Crystal, Space group, System, Theory, Result
orthorhombic cesium lead tribromide, -, under uniaxial strain of +0.8% in the [001] direction, r²SCAN, maximum first-shell bond length around bromine 3.251 Å; mean lateral strain ε_lat -0.218 %
orthorhombic SBr, Aea2, under 6 GPa, HSE06+D3, maximum first-shell bond length around bromine 2.231 Å; ΔV/V -32.84 %
orthorhombic ordered Rb0.5Li0.5Br, Immm, under uniaxial strain of +1.5% in the [100] direction, r²SCAN, maximum first-shell bond length around bromine 2.589 Å; mean lateral strain ε_lat -0.397 %
monoclinic SnBr2I2, C2/c, under 4.5 GPa, r2SCAN+D3(BJ), maximum first-shell bond length around bromine 2.462 Å; ΔV/V -22.87 %
monoclinic CdTlFBr2, P2_1/m, "(001) biaxial strain, ε = +0.5%", r2SCAN+rVV10, maximum first-shell bond length around bromine 2.847 Å; lattice strain perpendicular to the (001) planes -0.374 %
CsKBe2Br6, Cm, -0.75% biaxial strain in the (100) plane, r²SCAN, maximum first-shell bond length around bromine 2.284 Å; lattice strain perpendicular to the (100) planes 0.455 %
monoclinic SnBrI3, P2_1, under 1 GPa, rVV10, maximum first-shell bond length around bromine 2.524 Å; ΔV/V -7.946 %
monoclinic GaBr2I, C2/m, under 1 GPa, HSE06+D3, maximum first-shell bond length around bromine 2.459 Å; ΔV/V -13.45 %
monoclinic SrOBr, C2/m, under 3 GPa, r2SCAN+D3(BJ), maximum first-shell bond length around bromine 3.098 Å; ΔV/V -14.60 %
monoclinic ordered BBr0.5I2.5, Pm, under 2 GPa, HSE06+D3, maximum first-shell bond length around bromine 1.891 Å; ΔV/V -22.72 %